HgSnS in P21/m by HISS+SOC => calculated bandgap 0.00 eV